Simulation summary

According to r²SCAN+rVV10, Sb2O3(100) with an Au(001) overlayer has an interfacial separation of 2.10 angstrom.

According to r²SCAN+rVV10 with HSE06 band edges, BeO(11−20) with an Os(0001) overlayer has an n-type Schottky barrier of 5.34 eV.

At the r²SCAN+rVV10 level, the Fm-3m Ca(100)/Fm-3m TaN(100) interface shows a work of separation of 1.39 J/m2, a shortest nearest-neighbour distance across the interface of 2.38 angstrom and an interfacial contact potential of -0.242 eV.

At the r²SCAN+rVV10 with HSE06 band edges level, P3121 GeO2(10-11) on R-3m KBiS2(11-20) shows a valence band step from the substrate to the film of -2.62 eV and a conduction band step from the substrate to the film of 1.12 eV.